rhombohedral InGaZnO4 (R3m) with Re substituting for 11.1% of the Zn (1.4×10²¹ dopants per cm³) (structure with Ga and Zn occupying different layers, periodically repeated neutral dopant, undoped r2SCAN lattice parameters, site symmetry 1, scalar-relativistic) was studied in HSE06 on r2SCAN geometries (remark: not checked against measurements; another form is close in energy, and other methods may prefer it), where its computed mean energy of the third-lowest majority-spin Re d level in the gap (above the valence band edge) equals 2.39 eV, its computed bottom of the third-lowest majority-spin Re d level in the gap (above the valence band edge) equals 2.31 eV, its computed top of the third-lowest majority-spin Re d level in the gap (above the valence band edge) equals 2.45 eV, its filling of the third-lowest majority-spin Re d level in the gap equals 100 % and its share on Re of the third-lowest majority-spin Re d level in the gap equals 62 %.